Calculated properties

tetragonal SrPd2As2 (100) surface (I4/mmm, tetragonal), 8.7 Å film / DFT-PBEsol (remark: doubtful) / density of states N(E) averaged over approximately EF ± 0.2 eV 0.396 states/eV per atom
orthorhombic Cd5S2Se2Te (Imm2, orthorhombic) / PET-OMAD-S (machine-learned potential) (remark: without LO-TO splitting) / top zone-centre optical mode 272 cm-1